Simulation summary

## MgSc$_2$HfTe$_6$ (space group Fdd2)
r²SCAN+rVV10 results
surface V_Te formation energy: 2.47 eV

## Lu$_6$Y$_4$Te$_{15}$ (space group C2/m), element: Te
r²SCAN+D4 results
surface V_Te formation energy: 3.58 eV

## Al$_5$SbSi$_2$Te$_4$ (space group C2/m), element: Te
r²SCAN+D4 results
surface V_Te formation energy: 3.27 eV

## Ge$_5$As$_2$Te$_8$ (space group P$\bar{3}$m1)
r²SCAN+D4 results
surface V_Te formation energy: 1.05 eV

## YSiTe$_3$ (space group P2$_1$/c)
r²SCAN+rVV10 results
surface V_Te formation energy: 1.45 eV

## BiAl5Si2Te4 (space group C2/m), element: Te
r²SCAN+D4 results
surface V_Te formation energy: 2.51 eV

## BaLu2Te4 (space group R-3m), element: Te
r²SCAN+rVV10 results
surface V_Te formation energy: 3.87 eV